Simulation summary

a search for surface states (r2SCAN+rVV10) run on orthorhombic Mg₃In₂AlP₃Se₂S [Pmn2₁] (remark: may differ on a face or cut of like energy) finished: calculated reach of empty surface states into the gap = 0.00 eV, calculated reach of filled surface states into the gap = 0.01 eV, calculated part of the gap that surface states fill = 0.01 eV